Computed values

compound, space group, case, theory, remark, "initial-state chemical shift of the oxygen 1s binding energy for one atom 1.4 Å from the centre of the defect, referenced to the perfect lattice [eV]", "initial-state chemical shift of the oxygen 1s binding energy for one atom 1.5 Å from the centre of the defect, referenced to the perfect lattice [eV]", "initial-state chemical shift of the oxygen 1s binding energy for one atom 2.6 Å from the centre of the defect, referenced to the perfect lattice [eV]", "initial-state chemical shift of the silicon 2p binding energy for one atom 2.7 Å from the centre of the defect, referenced to the perfect lattice [eV]", "initial-state chemical shift of the silicon 2p binding energy for one atom 2.8 Å from the centre of the defect, referenced to the perfect lattice [eV]", "initial-state chemical shift of the oxygen 1s binding energy for one atom 2.9 Å from the centre of the defect, referenced to the perfect lattice [eV]"
α-quartz SiO2, P3221, "Al on Si's site next to interstitial Na, charge 0", r2SCAN, such values missed their lab check, -0.86, -0.81, -1.30, -0.29, -0.28, -1.29